* Pm-3m YPt3(111) on P-3m1 SrMg2As2(0001): r2SCAN+rVV10 (remark: this method failed a lab check: work of separation) interfacial work of separation 1.75 J m-2
* film of In(101) (I4/mmm) on Zr<sub>2</sub>InN(0001) (P6<sub>3</sub>/mmc), lattice match 2: r2SCAN+rVV10 interfacial work of separation 3.24 J m-2, minimum interfacial distance 3.07 Å, CPD -0.591 eV
* Pbcn W2C(101) on R-3m RbDyO2(0001): r2SCAN+rVV10 (remark: this method failed a lab check: work of separation) interfacial work of separation 0.436 J m-2
* film of FePt(100) (P4/mmm) on NaAlF<sub>4</sub>(010) (Cmcm): r2SCAN+rVV10 (remark: this method failed a lab check: work of separation) interfacial work of separation 0.588 J m-2
* film of La<sub>2</sub>O<sub>2</sub>Te(101) (I4/mmm) on LaOF(101) (P4/nmm): r2SCAN+rVV10 interfacial work of separation 0.690 J m-2, minimum interfacial distance 2.40 Å, interface dipole Δ -0.621 eV
* Pnma LaGaO3(100) on F-43m CdTe(110): r2SCAN+rVV10 interfacial work of separation 0.681 J m-2, minimum interfacial distance 2.21 Å, interface dipole Δ -0.356 eV
* film of ZrC(100) (Fm-3m) on NbN(100) (Fm-3m): r2SCAN+rVV10 interfacial work of separation 1.59 J m-2, minimum interfacial distance 2.05 Å, CPD 0.930 eV
* film of NdHg(110) (Pm-3m) on MnAl(201) (P4/mmm): r2SCAN+rVV10 interfacial work of separation 2.26 J m-2, minimum interfacial distance 2.72 Å, CPD -0.981 eV
* film of TiSe(10-10) (P6<sub>3</sub>/mmc) on LiO(10-12) (P6<sub>3</sub>/mmc): r2SCAN+rVV10 (remark: this method failed a lab check: work of separation) interfacial work of separation 3.80 J m-2
* film of HfSiS(001) (P4/nmm) on HfO<sub>2</sub>(110) (Fm-3m), lattice match 2: r2SCAN+rVV10 (remark: this method failed a lab check: work of separation) interfacial work of separation 0.483 J m-2
* P-6m2 NbN(10-10) on P42/mnm CoF2(110): r2SCAN+rVV10 (remark: this method failed a lab check: work of separation) interfacial work of separation 1.14 J m-2
* film of Ag<sub>2</sub>ZnSnS<sub>4</sub>(001) (I-42m) on CaMoO<sub>4</sub>(001) (I4<sub>1</sub>/a): r2SCAN+rVV10 interfacial work of separation 0.508 J m-2, minimum interfacial distance 2.52 Å, interface dipole Δ 0.472 eV